Calculated properties

We ran r2SCAN+rVV10 on the reaction O-Si(nPr)(OMe)2* + H2O → O-Si(nPr)(OH)(OMe)* + MeOH (co-reactant's ligand exchange; following O-H* + Si(nPr)(OMe)3 → O-Si(nPr)(OMe)2* + MeOH; the grafted Si is bonded to one O of the surface) on low-cristobalite SiO$_2$(101) with 4.9 single silanol groups per square nanometre (1.63 nm² cell) and found that its ZPE shift of the forward reaction barrier, from the adsorbed state is -0.11 eV, its zero-point correction to E$_{TS}$, with the separated reactants as the zero of energy is 0.02 eV, its zero-point correction to E$_{ads}$ before reaction is 0.13 eV and its change in zero-point energy from the separated reactants to the separated products is 0.04 eV.